bare NiAl(110) + 8.7 Cl/nm², recoil ejection of Cl from the surface, kick along the outward normal to the Cl atom, which has 1 Cl-Ni and 2 Cl-Al bonds to the surface and is outermost, 0.92 nm² cell at 0 K, one trajectory after a recoil of 3.829 eV by r²SCAN molecular dynamics (remark: the fragment may still share charge with the slab where its flight was stopped) -> force on chlorine directed back towards the surface at 13.2 fs 1.64 eV/Å, force on chlorine directed back towards the surface at 24.57 fs 1.53 eV/Å, force on chlorine directed back towards the surface at 40.43 fs 1.18 eV/Å, force on chlorine directed back towards the surface at 55.98 fs 0.90 eV/Å, force on chlorine directed back towards the surface at 78.04 fs 0.54 eV/Å, force on chlorine directed back towards the surface at 101.41 fs 0.27 eV/Å